{"formula": "monoclinic HfO2", "sg": "P21/c", "case": "In on Hf's site next to N on O's site, charge -1, spin 1/2, on the O site with 3 Hf at a mean 2.08 Å, about C1 symmetry, nucleus: O with 3 Hf at 2.04 to 2.15 Å, 2.77 Å from the atom with the most spin", "xc": "HSE", "remark": "this charge is never the stable one", "¹⁷O A-tensor eigenvalue of smallest magnitude [MHz]": -7.18, "principal component of A(¹⁷O) with the second-largest magnitude [MHz]": -7.46, "¹⁷O principal hyperfine coupling constant (largest in magnitude) [MHz]": -24.2, "core spin-polarisation contribution to A_iso(¹⁷O) [MHz]": 4.47}
{"formula": "theta-Al2O3", "sg": "C2/m", "case": "Mg-F pair (MgAl–FO), charge +1, spin 1/2, on the O site with 3 Al at a mean 1.83 Å and the Al site with 6 O at a mean 1.93 Å, about C1 symmetry, nucleus: O with 3 Al at 1.76 to 1.89 Å, 2.95 Å from the atom with the most spin", "xc": "HSE", "remark": "HSE06, which gave the structure, may spread the hole too far", "¹⁷O A-tensor eigenvalue of smallest magnitude [MHz]": 0.51, "principal component of A(¹⁷O) with the second-largest magnitude [MHz]": 0.58, "¹⁷O principal hyperfine coupling constant (largest in magnitude) [MHz]": -19.4, "core spin-polarisation contribution to A_iso(¹⁷O) [MHz]": 5.31}
{"formula": "monoclinic ZrO2", "sg": "P21/c", "case": "vacancy-Mg pair (VO–MgZr), charge +1, spin 1/2, on the O site with 3 Zr at a mean 2.09 Å, about C1 symmetry, nucleus: O with 2 Zr at 2.01 to 2.12 Å and 1 Mg at 2.12 Å, 2.57 Å from the atom with the most spin", "xc": "HSE", "remark": "this charge is never the stable one", "¹⁷O A-tensor eigenvalue of smallest magnitude [MHz]": -5.37, "principal component of A(¹⁷O) with the second-largest magnitude [MHz]": -5.72, "¹⁷O principal hyperfine coupling constant (largest in magnitude) [MHz]": -42.8, "core spin-polarisation contribution to A_iso(¹⁷O) [MHz]": 10.3}